Computed values

H2S adsorbed on the fluorinated m-HfO2(-111) surface with a surface F density of 18.3 nm⁻², molecular adsorption, coverage 0.76 nm⁻² by rev-vdW-DF2//r2SCAN+rVV10 (remark: not checked against measurements; the surface is metastable, as it has a lower form; a bond of the surface opens) → adsorption energy (negative if bound) -0.52 eV